First-principles data

According to DFT (PBEsol), TiWO5 (Amm2, No. 38) ((001)-plane biaxial strain: -3.6%) has a DOS within ~0.2 eV of EF of 0.095 states/eV per atom and an avg. in-plane stress (+ = tension) of -17.73 GPa. According to DFT (PBE), Ti3Co3Ge2Si (P-6, No. 174) ((0001)-plane biaxial strain: +1%) has a DOS within ~0.2 eV of EF of 0.835 states/eV per atom. According to DFT (PBE), Cu2Ni3Sn2 (Cm, No. 8) ((100)-plane biaxial strain: -1.2%) has a DOS within ~0.2 eV of EF of 0.628 states/eV per atom, a total energy per atom referenced to zero strain of 0.849 meV per atom and an avg. in-plane stress (+ = tension) of -0.763 GPa. At the DFT (PBEsol) level, Ta2Nb2VN5 (C2/m, No. 12) (pressure: 6 GPa) shows a DOS within ~0.2 eV of EF of 0.456 states/eV per atom. According to DFT (PBE), Nb5CN4 (P-6m2, No. 187) (pressure: 12 GPa) has a DOS within ~0.2 eV of EF of 0.280 states/eV per atom. At the rVV10 level, ordered Nb0.5Ta0.5 (Pm-3m, No. 221) shows a DOS within ~0.2 eV of EF of 1.494 states/eV per atom and an average electron speed at the Fermi level of 5.371 10⁵ m/s. At the DFT (PBE) level, FeCoC2 (Pmc21, No. 26) shows a DOS within ~0.2 eV of EF of 0.542 states/eV per atom, a spin polarization around the Fermi energy of -19.48 % and a highest spin moment of any atom of 2.087 Bohr magnetons. According to DFT (PBE), BaPbO2S (P4/mmm) (at 4.5 GPa) (remark: doubtful) has a DOS within ~0.2 eV of EF of 0.231 states/eV per atom.